DFT results

When an O atom (bonded to 3 Ga; 2.94 Å from the defect) at an O vacancy holding one H (charge -1; as H on metal; the missing O was bonded to 3 Ga; nearest metals Ga at 1.3 Å, Ga at 1.8 Å, Ga at 2.5 Å, Ga at 3.0 Å and Ga at 3.1 Å) in glassy Ga2O3 is calculated with HSE06 on r2SCAN geometries (remark: such values missed their lab check; a learned potential made the glass; metals trap two of the electrons, and in HSE06 such forms are almost never as stable as charge +1), the electric quadrupole coupling constant C_Q of the O-17 nucleus is 5.32 MHz. When an O atom (bonded to 1 In and 2 Zn at 1.89 to 2.03 Å) in amorphous InGaZnO4 (defect-free, quenched sample 4) is calculated with r2SCAN with semicore states (remark: such values missed their lab check; a learned potential made the glass), the electric quadrupole coupling constant C_Q of the O-17 nucleus is 5.45 MHz. We ran HSE06 on r2SCAN geometries on an O atom (bonded to 2 In and 1 Ga; 2.68 Å from the defect) at an O vacancy holding one H (charge +1; as H on metal; the missing O was bonded to 1 In and 3 Ga; nearest metals Ga at 1.8 Å, In at 2.0 Å, Ga at 2.5 Å, Ga at 2.7 Å and Ga at 3.0 Å) in a-InGaO (In:Ga = 1:1) (remark: such values missed their lab check; a learned potential made the glass) and found that its electric quadrupole coupling constant C_Q of the O-17 nucleus is 5.97 MHz. When an O atom (bonded to 2 Ga and 1 Zn; 2.97 Å from the defect) at an O vacancy holding one H (charge +1; as H on metal; the missing O was bonded to 1 In, 1 Ga and 1 Zn; nearest metals Ga at 1.6 Å, In at 2.1 Å, Zn at 2.4 Å, Zn at 3.2 Å and Zn at 3.3 Å) in amorphous InGaZnO_x (In/Ga/Zn molar ratio 1/1/2) is calculated with LAK on r2SCAN geometries (remark: such values missed their lab check; a learned potential made the glass), the electric quadrupole coupling constant C_Q of the O-17 nucleus is 3.96 MHz. When an O atom (bonded to 1 In, 1 Ga and 2 Zn at 1.90 to 2.16 Å) in amorphous InGaZnO_x (In/Ga/Zn molar ratio 1/3/2) (quenched structure 5, no defects) is calculated with r2SCAN with semicore states (remark: such values missed their lab check; a learned potential made the glass), the electric quadrupole coupling constant C_Q of the O-17 nucleus is 3.00 MHz. When an O atom (bonded to 4 In at 2.14 to 2.32 Å) in a-InZnO (In:Zn = 5:1) (quenched structure 1, no defects) is calculated with HSE06 on r2SCAN geometries (remark: such values missed their lab check; a learned potential made the glass), the electric quadrupole coupling constant C_Q of the O-17 nucleus is -1.90 MHz. We ran LAK on r2SCAN geometries on an O atom (bonded to 1 In and 2 Ga; 3.78 Å from the defect) at interstitial H (charge +1; as a hydroxyl; nearest metals Zn at 2.4 Å, Zn at 2.5 Å, Zn at 2.5 Å, Zn at 2.6 Å and Ga at 2.8 Å) in amorphous InGaZnO_x (In/Ga/Zn molar ratio 1/3/6) (remark: such values missed their lab check; a learned potential made the glass) and found that its electric quadrupole coupling constant C_Q of the O-17 nucleus is 4.95 MHz. We ran DFT-r2SCAN on an O atom (bonded to 1 In and 3 Zn at 1.98 to 2.12 Å) in amorphous InGaZnO_x (In/Ga/Zn molar ratio 2/1/1) (quenched structure 6, no defects) (remark: such values missed their lab check; a learned potential made the glass) and found that its electric quadrupole coupling constant C_Q of the O-17 nucleus is -1.85 MHz and its quadrupolar asymmetry is 0.87. When an O atom (bonded to 2 In and 1 Zn; 3.25 Å from the defect) at interstitial H (charge -1; as H on metal; nearest metals Ga at 1.6 Å, Zn at 2.0 Å, In at 2.7 Å, Zn at 3.0 Å and Zn at 3.3 Å) in amorphous InGaZnO_x (In/Ga/Zn molar ratio 4/2/3) is calculated with DFT-r2SCAN (remark: such values missed their lab check; a learned potential made the glass; usually not the lowest form at this charge), the electric quadrupole coupling constant C_Q of the O-17 nucleus is -5.62 MHz and the quadrupolar asymmetry is 0.89. When an O atom (bonded to 5 In; 2.99 Å from the defect) at interstitial H (charge +1; as a hydroxyl; nearest metals In at 2.4 Å, In at 2.6 Å, In at 2.7 Å, In at 2.7 Å and Ga at 2.9 Å) in amorphous In-Ga oxide (In:Ga = 2:1) is calculated with LAK on r2SCAN geometries (remark: such values missed their lab check; a learned potential made the glass), the electric quadrupole coupling constant C_Q of the O-17 nucleus is -2.02 MHz.